DFT results

formula, symmetry, case, method, IP [eV], measured
wurtzite MgO, P63mc, "(11-20) surface, 9.9 Å film", DFT-LDA, 6.00, MgO (Fm-3m): ionisation energy 6.7 eV (MIES)